{"compound": "C19H16BrOP", "space_group": "P21", "method": "r²SCAN+rVV10", "m*_DOS (electrons) [m_e]": 9.8, "CB effective density of states at 300 K [cm^-3]": 7.7e+20, "splitting between the lowest and second-lowest conduction bands [eV]": 0.00, "mh [m_e]": 15, "density of states effective mass of holes [m_e]": 7.7, "effective density of states in the valence band at 300 K [cm^-3]": 5.3e+20}
{"compound": "Li4FeW3O12", "space_group": "P2, No. 3", "method": "r²SCAN+U shifted to the HSE06 gap", "static refractive index n(0)": 2.15, "electronic contribution to the dielectric constant": 4.62, "index of refraction n for 589 nm light": 2.27, "long-wavelength birefringence": 0.124, "birefringence value (Δn) at λ = 589 nm": 0.084, "direct absorption onset at α = 1 μm⁻¹ [eV]": 2.23}
{"compound": "BiCoO(PO4)", "space_group": "P2_1/c, No. 14", "method": "r²SCAN+U", "G [GPa]": 44.7, "Young modulus [GPa]": 115, "Poisson ratio": 0.29, "crystal density [g/cm^3]": 6.13, "bulk modulus (K) [GPa]": 88.2, "universal anisotropic index": 0.38}
{"compound": "KTlAs2O7", "space_group": "P1, No. 1", "method": "r2SCAN", "n(K 3p) per atom summed over filled states": 6.0, "potassium 3p band centre (filled states only, valence band top at zero) [eV]": -10.99, "n(Tl 6s) per atom summed over filled states": 0.7, "thallium 6s band centre (filled states only, valence band top at zero) [eV]": -5.33, "n(Tl 6p) per atom summed over filled states": 0.7, "thallium 6p band centre (filled states only, valence band top at zero) [eV]": -3.36}